[transition-state theory on ωB97M-V//r2SCAN+rVV10] monoclinic ZrO2(-111), hydroxylated (4.5 bridging OH per nm²), reaction Mo(cht)(CO)3 → Mo(cht)(CO)2* + CO (Mo(cht)(CO)3 = tricarbonyl(cycloheptatriene)molybdenum), 1.33 nm² slab cell, gas phase at 10 Pa (remark: r2SCAN+rVV10 missed its lab check on sticking probabilities; a lower, reacted state exists; includes a rearrangement of the surface; the saddle may be that of another motion; with estimated vibrations): Arrhenius activation energy at 250 °C, relative to the adsorbed state = 1.91 eV, log k (base 10, k in s⁻¹) for the surface reaction from the adsorbed state at 250 °C = -5.7
[transition-state theory on rev-vdW-DF2//r2SCAN+rVV10] tungsten (110) surface with an ordered (2×1) oxygen adlayer in three-fold hollows at half-monolayer coverage, reaction MoO2Cl2 → MoO2Cl* + Cl* at a full inhibitor layer of (dimethylamino)trimethylsilane (bound by SiMe3(NMe2) → SiC3H9* + C2H6N*; 1.2 per nm²), 1.70 nm² slab cell, gas phase at 10 Pa (remark: not checked against measurements; an unconfirmed saddle; with estimated vibrations): Arrhenius activation energy at 400 °C, relative to the adsorbed state = 0.21 eV, log k (base 10, k in s⁻¹) for the surface reaction from the adsorbed state at 400 °C = 11.7, log10(k_−1/s⁻¹) for the reverse step at 400 °C = 10.0, log10 of the forward rate per site in s⁻¹ at 400 °C, ignoring the reverse reaction = 4.2
[transition-state theory on r2SCAN+rVV10] a-MoO3 surface (4.1 OH nm⁻²) representing the native oxide of molybdenum, reaction Ru(EtCp)2 → C14H17Ru* + H* (by C-H scission; Ru(EtCp)2 = bis(ethylcyclopentadienyl)ruthenium) at a full inhibitor layer of acetic acid (bound by AcOH + OH* → C2H3O2* + H2O; 4.1 per nm²), 1.46 nm² slab cell, gas phase at 10 Pa (remark: not checked against measurements; a structure isn't fully relaxed; its electronic state is in doubt; one patch of a glass that a learned potential made; other bonds change too; the reference layer relaxed to a lower form; with estimated vibrations): Arrhenius activation energy at 250 °C, relative to the adsorbed state = 0.48 eV, log10(A / s⁻¹) for the reaction from the adsorbed state at 250 °C = 12.3, log k (base 10, k in s⁻¹) for the surface reaction from the adsorbed state at 250 °C = 7.7, log10 of the forward rate per site in s⁻¹ at 250 °C, ignoring the reverse reaction = -0.8
[transition-state theory on rev-vdW-DF2//r2SCAN+rVV10] Si(100)-(2×1), with one H on each dimer atom, carrying the product of MoOCl4 → MoOCl3* + Cl* (opening one of the surface's Si-Si bonds), reaction MoCl3(μ-O)* + H2 → MoHCl2(μ-O)* + HCl, 1.18 nm² slab cell, gas phase at 10 Pa (remark: not checked against measurements; a lower path may exist; the precursor's own reaction is doubtful): Arrhenius activation energy at 250 °C, relative to the adsorbed state = 0.93 eV, log k (base 10, k in s⁻¹) for the surface reaction from the adsorbed state at 250 °C = 1.0, log10 of the reaction probability at 250 °C = -12.0
[transition-state theory on HSE06-D3(BJ)//r2SCAN+rVV10] amorphous SiO2 with 4.1 OH per 100 Å² of surface, reaction Ru(tmm)(CO)3 → Ru(tmm)(CO)2* + CO (Ru(tmm)(CO)3 = tricarbonyl(trimethylenemethane)ruthenium) at a full inhibitor layer of (dimethylamino)dimethyl(octyl)silane (bound by SiMe2(nOct)(NMe2) + H* → SiC10H23* + C2H7N; 2.8 per nm²), less one molecule per cell,, 1.45 nm² slab cell, gas phase at 10 Pa (remark: not checked against measurements; an unconfirmed saddle; one patch of a glass that a learned potential made; the reference layer relaxed to a lower form; the slab has a lower form; with estimated vibrations): Arrhenius activation energy at 250 °C, relative to the adsorbed state = 1.86 eV, log k (base 10, k in s⁻¹) for the surface reaction from the adsorbed state at 250 °C = -6.0, log10(k_−1/s⁻¹) for the reverse step at 250 °C = 9.0, log10 of the reaction probability at 250 °C = -18.3
[transition-state theory on ωB97M-V//r2SCAN+rVV10] amorphous Ta2O5 with 4.7 OH per nm², reaction O-H* + Ru(cymene)(chd) → O-Ru(cymene)(chd·H)* (Ru(cymene)(chd) = (1,3-cyclohexadiene)(p-cymene)ruthenium), 1.27 nm² cell, gas at 10 Pa (remark: r2SCAN+rVV10 missed its lab check on sticking probabilities; a lower path may exist; one patch of a glass that a learned potential made; the slab has a lower form): Arrhenius activation energy at 250 °C, relative to the adsorbed state = 0.97 eV, log k (base 10, k in s⁻¹) for the surface reaction from the adsorbed state at 250 °C = 2.7, log10 of the forward rate per site in s⁻¹ at 250 °C, ignoring the reverse reaction = 2.1
[transition-state theory on rev-vdW-DF2//r2SCAN+rVV10] TiN (100), bare, reaction Mo(cht)(CO)3 → Mo(cht)(CO)2* + CO* (and then CO leaves to the gas; Mo(cht)(CO)3 = tricarbonyl(cycloheptatriene)molybdenum) at a full inhibitor layer of pyridine (bound by pyridine → C5H4N* + ½ H2; 4.5 per nm²), less one molecule per cell,, 1.78 nm² slab cell, gas phase at 10 Pa (remark: not checked against measurements; a spectator ligand has slipped on or left its metal; an unconfirmed saddle; its electronic state is in doubt; with estimated vibrations): Arrhenius activation energy at 250 °C, relative to the adsorbed state = 1.90 eV, log k (base 10, k in s⁻¹) for the surface reaction from the adsorbed state at 250 °C = -7.5
[transition-state theory on r2SCAN+rVV10] amorphous Al2O3 with 7.2 OH per 100 Å² of surface, reaction [C6H5N]H* + MoO2(acac)2 → [C6H5N]MoO2(acac)* + Hacac (MoO2(acac)2 = bis(acetylacetonato)dioxomolybdenum) at a full inhibitor layer of aniline (bound by aniline + OH* → C6H6N* + H2O; 4.5 per nm²), less one molecule per cell,, 1.11 nm² slab cell, gas phase at 10 Pa (remark: not checked against measurements; crowded by its periodic images; one patch of a glass that a learned potential made; the slab has a lower form; with estimated vibrations): Arrhenius activation energy at 250 °C, relative to the adsorbed state = 1.47 eV, log10(A / s⁻¹) for the reaction from the adsorbed state at 250 °C = 10.3, log k (base 10, k in s⁻¹) for the surface reaction from the adsorbed state at 250 °C = -3.8